Computed values

compound & space group & system & functional & median mean free path of heat-carrying phonons [nm] & v$_{median}$ of heat-carrying phonons [km/s] & median phonon lifetime (heat-carrying modes) [ps] \\
\hline
tetragonal actinium oxybromide (AcOBr) & P4/nmm, No. 129 & 600 K & r2SCAN & 8.2 & 2.0 & 5.0 \\
rhombohedral CaNiF$_{6}$ & R$\bar{3}$, No. 148 & 300 K & r²SCAN+U & 6.3 & 2.8 & 2.1 \\
ZnScGaO4 & Imma & at 600 K & r2SCAN & 43 & 3.7 & 9.4 \\
tetragonal RbLiSe & P4/nmm, No. 129 & 300 K & r²SCAN+rVV10 & 15 & 1.9 & 7.7 \\
orthorhombic Mg$_{2}$VO$_{3}$ & Immm, No. 71 & 600 K & r²SCAN+U & 21 & 5.0 & 4.1 \\
bulk Janus 3R-molybdenum sulfide selenide & - & 600 K & r²SCAN+rVV10 & 66 & 3.2 & 15 \\
monoclinic WSb$_{2}$O$_{6}$ & P2$_{1}$, No. 4 & 600 K & r2SCAN & 5.0 & 2.0 & 2.9 \\
manganotantalite (manganese tantalate) & - & 600 K & r²SCAN+U & 16 & 2.5 & 5.4 \\
triclinic MnVO$_{3}$ & P$\bar{1}$, No. 2 & 300 K & r²SCAN+U & 40 & 3.7 & 8.3 \\
cubic Mn$_{5}$GaSe$_{8}$ & F$\bar{4}$3m, No. 216 & 300 K & r2SCAN & 53 & 2.1 & 19 \\
orthorhombic AuP & Imma, No. 74 & 300 K & r2SCAN & 66 & 2.0 & 41 \\
cubic CaCu$_{3}$Ga$_{2}$Sb$_{2}$O$_{12}$ & Pn$\bar{3}$, No. 201 & 600 K & r2SCAN & 25 & 3.8 & 4.9 \\